DFT results

Q: What does r2SCAN+rVV10//rev-vdW-DF2 give for the reaction RuOF4* + B* → RuOF3* + BF* on the Ru(0001) surface (remark: this method puts whole depositions too far uphill)?
A: The reaction energy (each species adsorbed separately) is -1.62 eV.

Task: estimate the HSE06 + Boltzmann transport with a constant relaxation time result for RhSi in P21/c (r2SCAN structure, axes a < b < c) (remark: the same calculation in r2SCAN missed its lab check on Hall coefficients for a constant mean free path; its Fermi surface is small, so slight doping could change this greatly).
Answer: ordinary weak-field Hall coefficient at 295 K (negative if electron-like) (averaged over directions) 50.3 ×10⁻¹⁰ m³/C

Task: estimate the r2SCAN+rVV10 result for P21/c-phase Hf0.5Zr0.5O2 with 6.25% of cation sites Ga, 6.25% of cation sites Sc and 3.12% of O sites vacant to compensate charge (zero stress, one Hf14Zr14Ga2Sc2O62 special quasirandom structure (SQS)) (remark: not checked against measurements).
Answer: mean optical permittivity 4.64

Q: What does rev-vdW-DF2 give for the (102) facet of NiSi (nickel monosilicide) in No. 62 (outer planes as cut: Si/Ni/Si/Si at depths of 0.0/0.1/0.3/0.4 Å, axes: 5.2 × 3.4 × 5.6 Å) (remark: not checked against measurements)?
A: The work function is 4.86 eV.
Measurements on NiSi (Pnma) find a work function of 4.84 eV.

Q: What does HSE06 ΔSCF on r2SCAN+rVV10 geometries give for a Cl atom (bonded to Ta, and to Al of the surface; Cl-Ta 2.62 Å, Cl-surface Al 2.19 Å) of intact adsorbed TaCl5 on a-Al2O3 with F coverage of 7.2 nm⁻² (coverage = 0.90/nm2) (remark: its lab check passed, but had no case like this; one small patch, and a learned potential made the glass; the surface is metastable, as it has a lower form; a bond of the surface opens)?
A: The core-level Cl 2p3/2 binding energy (from the vacuum level of the adsorbate-free surface, calibrated to one measured line) is 206.10 eV.

Task: estimate the RPBE result for the (123) twin boundary in C54 TiSi2 (with a the shortest axis and c the longest) (remark: not checked against measurements; a lower structure may exist).
Answer: work of separation 2.19 J/m²

Q: What does LAK on r2SCAN geometries give for an O atom (bonded to 2 In and 2 Zn at 1.99 to 2.13 Å) in underdense amorphous InGaZnO4 of density 5.53 g/cm³ (quenched sample no. 1, free of defects) (remark: such values missed their lab check; a learned potential made the glass)?
A: The quadrupole coupling C_Q of ¹⁷O is 2.34 MHz.

Task: estimate the rev-vdW-DF2 result for cyclo[C(CHCH2)CHCHCHCH] adsorbed on Rh(111).
Answer: net Bader charge on the adsorbate -0.20 e, work function change on adsorption (one adsorbate per 1.01 nm²) -1.10 eV and highest harmonic wavenumber of the adsorbate 3099 cm-1

Task: estimate the r2SCAN+rVV10//rev-vdW-DF2 result for SiHOC(CH3)(CHC(CH3)(O))* → acac* + SiH* on the Ru/Si-terminated (110) surface of CsCl-type RuSi (acac: acetylacetonate) (remark: not checked against measurements).
Answer: reaction energy (each species adsorbed separately) 0.58 eV

Task: estimate the B3LYP-D4/C-PCM with 12 explicit outer waters result for the [PtCl3(OH)2(H2O)]⁻ anion in water (octahedral, spin multiplicity 1) (remark: a species may have a lower form).
Answer: mean bond length from Pt to Cl 2.362 Å, mean bond length from Pt to hydroxide 2.005 Å, mean bond length from Pt to water 2.077 Å, number of hydrogen bonds donated to the outer waters 3 and number of hydrogen bonds accepted from the outer waters 6

Task: estimate the r2SCAN+rVV10//rev-vdW-DF2 result for Si(ads) on Ti5Si3(0001), mixed Si–Ti termination (surface cell area 1.44 nm²) (remark: not checked against measurements; at best metastable in rev-vdW-DF2; run without spin, with rev-vdW-DF2's change with spin added; the program warned about an electronic state).
Answer: mean formation energy per adsorbate (19.4 per nm², against SiH4(g) and H2(g)) -0.07 eV

Task: estimate the one-shot HSE06 on r2SCAN+rVV10 orbitals and geometries result for an unsupported (001) nanosheet comprising 6 cationic layers of m-ZrO2 (P21/c) (1 O replaced by 2 F apiece on each surface per 27 Å² cell) (remark: not checked against measurements; the k-mesh can miss a band edge).
Answer: ionisation energy (mean of both faces) 8.38 eV, electron affinity (mean of both faces) 3.07 eV and calculated band gap (counting any surface states) 5.31 eV

Task: estimate the B2GP-PLYP-D3(BJ)//ωB97X-D3(BJ) result for the gas-phase dissociative ionization e⁻ + ZnF(acac) → Zn(acac) + F⁺ + 2 e⁻ (acac: acetylacetonato) (remark: not checked against measurements).
Answer: thermochemical threshold energy at 0 K 22.66 eV

Q: What does rev-vdW-DF2 give for the reaction IrF6* + H* → IrF5* + HF* on the Ir(211) surface (remark: this method missed its lab check; only an estimate, as no saddle converged)?
A: The activation barrier from the separately adsorbed reactants is 1.06 eV.

Task: estimate the ωB97M-V/SMD//B3LYP-D4 result for the aqueous cleavage of the Si-O bond of Si(OH)2-O in the ring Si(OH)2O(Si(OH)2O)2 (a cluster model of strained SiO2) by F⁻ (3 added explicit waters, c(etchant) = 1 mol/L, along the associative path) (remark: this method missed its lab check).
Answer: Gibbs energy of the reactant complex relative to the separated reactants (25 °C) -12.2 kJ/mol, Gibbs energy of the first transition state relative to the separated reactants (Si-F forms, 25 °C) 25.3 kJ/mol, Gibbs energy of the intermediate relative to the separated reactants (adduct, 25 °C) 1.7 kJ/mol, Gibbs energy of the second transition state relative to the separated reactants (Si-O breaks, 25 °C) 38.1 kJ/mol and Gibbs energy of the product complex relative to the separated reactants (25 °C) 12.6 kJ/mol

Q: What does PBE0-D3(BJ)//ωB97X-D3(BJ) give for the reaction MnCl(CO)5(g) + e⁻ → Mn(CO)5(g) + Cl⁻(g) (remark: not checked against measurements)?
A: The thermochemical threshold energy at 0 K is -0.46 eV.

Task: estimate the transition-state theory on rev-vdW-DF2//r2SCAN+rVV10 result for the reaction Mo(C6H6)2 → Mo(C6H6)* + C6H6 on model SiOCH: methylated a-SiO2, 2.8 Si-CH3 nm⁻², 1.4 OH nm⁻² (1.45 nm² slab cell, gas phase at 10 Pa) (remark: this method missed its lab check on sticking probabilities; a lower path may exist; an upper limit; from a constrained structure, not a true saddle; one patch of a glass that a learned potential made; the slab may have a lower form; with estimated vibrations).
Answer: log10 of the rate constant of the reaction from the adsorbed state in s⁻¹ (250 °C) -1.2

Task: estimate the PBEsol result for a single ruthenium atom on the (111) face of copper (unreacted on the surface) (remark: the same calculation in r2SCAN+rVV10 missed its lab check).
Answer: binding energy against the free atom (positive if bound) 3.87 eV

Task: estimate the r2SCAN+rVV10 result for wurtzite Al0.75Sc0.25N co-doped with Zn (2.08% of cation sites) and Hf (2.08% of cation sites) (zero stress, one Al34Sc12HfZnN48 special quasirandom structure (SQS)).
Answer: mean Bader charge of Al 2.49 e, mean Bader charge of Sc 1.89 e, mean Bader charge of Zn 1.08 e, mean Bader charge of Hf 2.35 e and mean Bader charge of N -2.31 e

Q: What does r2SCAN+rVV10 give for polar orthorhombic (Pca21) ZrO2 with Sc on 12.5% of the cation sites and compensating vacancies on 3.12% of the O sites (stress-free, one Zr28Sc4O62 SQS, monodomain, 1 = long axis, 3 = polarization direction with fluorite as the nonpolar reference) (remark: not checked against measurements; the polar phase is strongly distorted)?
A: The piezoelectric constant d31 is 12.6 pm/V, the piezoelectric constant d32 is -9.2 pm/V, the piezoelectric constant d15 is 2.4 pm/V and the piezoelectric constant d24 is 17.8 pm/V.

Task: estimate the r2SCAN+rVV10 result for the reaction Si2H6(g) → Si2H5* + H* (dissociative adsorption) at neighbouring atoms of two dimers in one row (bare Si and bare Si) on clean Si(001)-(2×1) (2.36 nm² surface cell).
Answer: zero-point correction to the activation barrier (from the adsorbed state) -0.04 eV, zero-point correction to the transition-state energy (relative to the separated reactants) -0.01 eV, zero-point correction to the adsorption energy before reaction 0.02 eV and zero-point correction to the reaction energy (from the separated reactants to the product) 0.03 eV

Q: What does HSE06 on r2SCAN geometries give for an O atom (bonded to 3 Ga; to 1 In and 2 Ga without the defect; 2.38 Å from the defect) at an O vacancy holding two H (charge +2; as one H on metal and a hydroxyl; the missing O was bonded to 4 Ga; nearest metals Ga at 1.8 Å, Ga at 2.0 Å, Ga at 2.2 Å, Ga at 2.2 Å and Ga at 3.3 Å) in amorphous In-Ga-O with In:Ga = 1:2 (remark: such values missed their lab check; a learned potential made the glass)?
A: The quadrupole coupling C_Q of ¹⁷O is -3.59 MHz.

Q: What does ωB97M-V/SMD//B3LYP-D4 give for the breaking of the Si-N bond in a cluster model of SiCN, Si(CH2SiH3)(OH)2-NHSiH3, on reaction with F⁻ in the aqueous phase (3 added explicit waters, c(etchant) = 1 mol/L, along the associative path) (remark: this method missed its lab check)?
A: The electronic energy of the product complex relative to the separated reactants is -67.8 kJ/mol.

Task: estimate the HSE06 on r2SCAN geometries result for an In atom (neighbours O at 2.02, 2.10, 2.16, 2.21 and 2.28 Å; nearest metal In at 2.97 Å; 4.62 Å from the defect) at an O vacancy (charge +1; the missing O was bonded to 2 In and 1 Ga; nearest metals Ga at 1.8 Å, In at 2.5 Å, In at 2.6 Å, Ga at 2.9 Å and In at 3.6 Å) in amorphous In-Ga oxide (In:Ga = 3:1) (remark: not checked against measurements; a learned potential made the glass; it may ionize in a larger cell; this method's Ga and In couplings were 30 to 70% too small in two measured radicals; the isotropic part lacks core polarization; this form is never the stable one in HSE06).
Answer: isotropic ¹¹⁵In hyperfine coupling 83.7 MHz, principal ¹¹⁵In hyperfine value (smallest in size) 82.3 MHz, principal ¹¹⁵In hyperfine value (middle in size) 82.5 MHz and principal ¹¹⁵In hyperfine value (largest in size) 86.5 MHz